Q: What does TASK give for interstitial carbon near the 4H-SiC(11$\bar{2}$0)/SiO$_{2}$ interface (4.7 Å into the amorphous SiO2 from interface 1, bonded to 2 O + 1 Si at charge +2, bonded to 1 O + 2 Si at charge -2) (remark: one site in one model; includes a wider rearrangement of the stack; not converged with the cell's size; the same calculation in HSE06 missed its lab check)?
A: The transition level above valence band of 4H-SiC (+2/0) is 1.03 eV.